Simulation summary

compound	symmetry	case	method	remark	result
Nb on free-standing 1L h-BN with a V_B whose 3 under-coordinated rim atoms are replaced by O	-	-	HSE06+rVV10 on r²SCAN+rVV10 geometries	the same calculation in r2SCAN+rVV10 missed its lab check	−ΔE$_{ads}$ at the most stable site, relative to the free atom 1.06 eV; energy of the transition state for crossing the sheet, with the free atom as zero 0.67 eV; energy of the lowest-energy site referenced to the adatom on the pristine sheet -0.14 eV; relative energy of the pass-through transition state (zero: adatom on pristine sheet) 1.59 eV
Mg adatom on a free-standing 1T-HfS$_2$ monolayer with a nearest-neighbour S divacancy across the layer, one vacancy in the top and one in the bottom face	-	-	RPBE on r²SCAN+rVV10 geometries	the same calculation in r2SCAN+rVV10 missed its lab check	−ΔE$_{ads}$ at the most stable site, relative to the free atom 1.08 eV; energy of the transition state for crossing the sheet, with the free atom as zero 0.99 eV; energy of the lowest-energy site referenced to the adatom on the pristine sheet -0.13 eV; relative energy of the pass-through transition state (zero: adatom on pristine sheet) 1.94 eV
one Al atom on free-standing monolayer 1H-MoS2 with a vacancy of one Mo and all its six S neighbours	-	-	rev-vdW-DF2 on r²SCAN+rVV10 geometries	the same calculation in r2SCAN+rVV10 missed its lab check; the empty opening is metastable	−ΔE$_{ads}$ at the most stable site, relative to the free atom 6.65 eV; energy of the lowest-energy site referenced to the adatom on the pristine sheet -5.15 eV
one S atom on free-standing monovacancy (V_C) graphene	-	-	RPBE-D3(0) on r²SCAN+rVV10 geometries	barely checked against measurements	energy required to remove the atom from its most stable site to the free-atom state 6.69 eV
Mo adatom on a free-standing 1H-WS$_2$ monolayer with two neighbouring V_S2 column vacancies, top and bottom S missing in each	-	-	r²SCAN+rVV10	this method missed its lab check	−ΔE$_{ads}$ at the most stable site, relative to the free atom 4.10 eV; energy of the transition state for crossing the sheet, with the free atom as zero -1.90 eV; energy at the most stable site relative to bulk Mo 1.89 eV; transition-state energy for passing through the sheet, relative to bulk Mo 4.09 eV; energy of the lowest-energy site referenced to the adatom on the pristine sheet -3.29 eV; relative energy of the pass-through transition state (zero: adatom on pristine sheet) -1.09 eV
single Y atom on free-standing ML 1H-MoTe$_2$ with one empty Te column	-	-	RPBE on r²SCAN+rVV10 geometries	the same calculation in r2SCAN+rVV10 missed its lab check	−ΔE$_{ads}$ at the most stable site, relative to the free atom 3.96 eV; energy of the transition state for crossing the sheet, with the free atom as zero -3.15 eV; energy of the lowest-energy site referenced to the adatom on the pristine sheet -2.65 eV; relative energy of the pass-through transition state (zero: adatom on pristine sheet) -1.84 eV
one W atom on free-standing graphene with a four-atom hole (one C and its three neighbours) whose 6 rim atoms each carry one H	-	-	r²SCAN+rVV10	this method missed its lab check; a lower state that displaces an atom of the sheet isn't counted	−ΔE$_{ads}$ at the most stable site, relative to the free atom 2.38 eV; energy at the most stable site relative to bulk W 5.98 eV; energy of the lowest-energy site referenced to the adatom on the pristine sheet -1.79 eV
Cu	Fm-3m	Si-O pair (Si on Cu's site and interstitial O), 108-site supercell, 1.67 Å apart, sharing no host neighbours, O beside 4 Cu	RPBE on rescaled r²SCAN geometries	not checked against measurements	E$_b$ (positive if bound) 0.758 eV
single Co atom on unsupported 1H-phase MoTe$_2$ monolayer with one substitutional O at an upper-face Te site	-	-	HSE06+rVV10 on r²SCAN+rVV10 geometries	the same calculation in r2SCAN+rVV10 missed its lab check	−ΔE$_{ads}$ at the most stable site, relative to the free atom 2.00 eV; energy of the transition state for crossing the sheet, with the free atom as zero -0.72 eV; energy of the lowest-energy site referenced to the adatom on the pristine sheet -0.76 eV; relative energy of the pass-through transition state (zero: adatom on pristine sheet) 0.51 eV
single Co adatom on a free-standing h-BN monolayer containing a single B vacancy	-	-	r²SCAN+rVV10	this method missed its lab check	−ΔE$_{ads}$ at the most stable site, relative to the free atom 8.55 eV; energy of the transition state for crossing the sheet, with the free atom as zero -7.59 eV; energy at the most stable site relative to bulk Co -3.65 eV; transition-state energy for passing through the sheet, relative to bulk Co -2.69 eV; energy of the lowest-energy site referenced to the adatom on the pristine sheet -7.79 eV; relative energy of the pass-through transition state (zero: adatom on pristine sheet) -6.83 eV
isolated Ru atom on substrate-free 1H-WSe$_2$ single layer with a same-side Se vacancy pair on nearest-neighbour sites of the upper face	-	-	rev-vdW-DF2 on r²SCAN+rVV10 geometries	the same calculation in r2SCAN+rVV10 missed its lab check	−ΔE$_{ads}$ at the most stable site, relative to the free atom 5.47 eV; energy of the transition state for crossing the sheet, with the free atom as zero -1.56 eV; energy of the lowest-energy site referenced to the adatom on the pristine sheet -2.96 eV; relative energy of the pass-through transition state (zero: adatom on pristine sheet) 0.94 eV
lone lead atom on a free-standing one-layer 1H-MoSe$_2$ membrane with one missing Se atom in the top face	-	-	HSE06+rVV10 on r²SCAN+rVV10 geometries	the same calculation in r2SCAN+rVV10 missed its lab check	−ΔE$_{ads}$ at the most stable site, relative to the free atom 3.85 eV; energy of the transition state for crossing the sheet, with the free atom as zero 2.53 eV
one Ag atom on free-standing pristine monolayer 1H-MoS2, at 4% biaxial tension	-	-	r²SCAN+rVV10	this method missed its lab check	−ΔE$_{ads}$ at the most stable site, relative to the free atom 1.12 eV; energy of the transition state for crossing the sheet, with the free atom as zero 2.32 eV; energy at the most stable site relative to bulk Ag 2.04 eV; transition-state energy for passing through the sheet, relative to bulk Ag 5.48 eV
Pt adatom on a free-standing 1T-HfSe$_2$ monolayer with a nearest-neighbour Se divacancy across the layer, one vacancy in the top and one in the bottom face	-	-	HSE06+rVV10 on r²SCAN+rVV10 geometries	the same calculation in r2SCAN+rVV10 missed its lab check; the empty opening is metastable	−ΔE$_{ads}$ at the most stable site, relative to the free atom 7.38 eV; energy of the lowest-energy site referenced to the adatom on the pristine sheet -3.05 eV
cubic Al	Fm-3m	pair of substitutional Cu and Ti atoms on the Al sublattice, cell with 108 lattice sites, actual separation 2.91 Å, nominal site separation 2.82 Å, 4 mutual host neighbours	PBEsol on rescaled r²SCAN geometries	the same calculation in r2SCAN missed its lab check on indium's pairs in Cu and Ag; takes r2SCAN's k-mesh correction, which is too large for this functional; may not be converged with the k-mesh	E$_b$ (positive if bound) -0.014 eV
isolated Cu atom on free-standing monolayer octahedral (1T) PtSe$_2$ with one Pt site vacant	-	-	HSE06+rVV10 on r²SCAN+rVV10 geometries	the same calculation in r2SCAN+rVV10 missed its lab check; a much deeper state that heals the lattice may be missing; a lower state that displaces an atom of the sheet isn't counted	−ΔE$_{ads}$ at the most stable site, relative to the free atom 3.12 eV; energy of the lowest-energy site referenced to the adatom on the pristine sheet -1.40 eV